| Formula | System | Method | Remark | Quadrupole coupling C_Q of ¹⁷O [MHz] | Field-gradient asymmetry η |
|---|---|---|---|---|---|
| amorphous InGaZnO4 (cooled at 270 K/ps) | O atom (bonded to 2 In and 2 Ga at 1.87 to 2.28 Å), defect-free, quenched sample 7 | r2SCAN | such values missed their lab check; a learned potential made the glass | 3.15 | 0.79 |